At the WC level, neutral V_{Sc} (8-fold site) in Sc₄Ag₂CuAl in No. 166 (vs. pure elements, 32 atoms/cell) (remark: doubtful: it includes the strain energy of another functional's geometry) shows a formation energy of 2.35 eV.

At the r2SCAN+SOC level, VPtGa in No. 107 shows a formation energy of -0.47 eV/atom.

According to rev-vdW-DF2, LaCoGeN in No. 129 (remark: doubtful: it includes the strain energy of another functional's geometry) has a formation energy of -0.91 eV/atom.

At the SevenNet-l3i5 (machine-learned potential) level, the (110) surface of Cu4Zn5 in I4/mmm (11.2 Å film) shows a surface energy of 1.08 J/m2.